Calculated properties

According to PBEsol ΔSCF on r2SCAN+rVV10 geometries, a C atom (in C16H41HfN4; bonded to 2 H, N and C; C-N 1.48 Å, C-C 1.52 Å; one of 3 alike) of reacted Hf(NEt2)4 (turned into C16H41HfN4 (with H from the slab, on O)) on hydroxylated monoclinic HfO2(-111) surface (2.3 terminal OH/nm², 2.3 bridging OH/nm²) (surface coverage 0.57 nm⁻²) (remark: its lab check passed, but had no case like this; other products may be lower) has a C 1s binding energy (referenced to the vacuum level of the adsorbate-free surface, calibrated to one measured line) of 290.54 eV.

At the HSE06 ΔSCF on r2SCAN+rVV10 geometries level, a C atom (in C9H17N2O3Zr; bonded to H, 2 C and Zr; one of 5 alike) of the adsorbed product of the step O-Zr(C5H5)(NMe2)2* + O3 → O-Zr(C5H5)(NMe2)(NMeCH2-OOOH)* (earlier: ZrCp(NMe2)3 binds at O-H and loses NMe2 as HNMe2) on hydroxylated monoclinic ZrO2(-111), with 4.5 bridging OH per nm² (coverage 0.75 per nm²) (remark: its lab check passed, but had no case like this; the product may have lower forms) shows a C 1s binding energy (referenced to the vacuum level of the adsorbate-free surface, calibrated to one measured line) of 289.24 eV.